Within DFT (PBE), α-CdSO4(100) (t_film = 16.3 Å) is found to have an electron affinity (EA) of 4.59 eV.
orthorhombic ordered Ga0.8Al0.2P(100) [Imm2, orthorhombic] (t_film = 5.8 Å) was studied in revPBE, where its electron affinity (EA) equals 4.85 eV.
Within r2SCAN+D3(BJ), a two-dimensional structure of hexagonal InS [P6_3/mmc, hexagonal] (2-layer) is found to have an electron affinity (EA) of 4.52 eV.
Al(Cr) in a sheet of GeCrTe3 (sublattice concentration 1/6) was studied in DFT (PBE), where its electron affinity (EA) equals 4.52 eV.
The (11-20) surface of MgZnTe2 [P3m1] (8.8 Å film) was studied in DFT (PBEsol), where its electron affinity (EA) equals 3.38 eV.
Within DFT (PBE), rhombohedral HgSnN2(11-20) [R3m, rhombohedral] (t_film = 7.1 Å) is found to have an electron affinity (EA) of 4.83 eV.
orthorhombic CdZn2Se3(010) [Imm2, orthorhombic] (t_film = 12.5 Å) was studied in PBEsol+D3(BJ), where its electron affinity (EA) equals 4.03 eV.
A (100) thin film of ordered Sn0.5Si0.5O2 (thickness: approx. 9 Å, indexing: ordered cell, substitution: Se for outermost O) was studied in WC, where its electron affinity (EA) equals 4.55 eV.
Within PBE+D3, rhombohedral Hg2AsI(11-20) [R3m, rhombohedral] (t_film = 9.0 Å) is found to have an electron affinity (EA) of 3.73 eV.
Ge-I(111) (d_slab = 10.0 Å, hydrogen termination) was studied in DFT (PBE), where its electron affinity (EA) equals 4.18 eV.
tetragonal ZrGeO4(001) [I4_1/a, tetragonal] (t_film = 10.5 Å) was studied in HSE06@PBE, where its electron affinity (EA) equals 3.08 eV.
zincblende BP(110) [F-43m, cubic] (t_film = 11.3 Å) was studied in rSCAN, where its electron affinity (EA) equals 5.33 eV.